Calculated properties

Al8Ni3Co (Pm-3m, No. 221) by PBEsol (remark: doubtful) → CoAl2–NiAl2 mixing energy (Fm-3m endmembers as reference) -2.489 meV atom⁻¹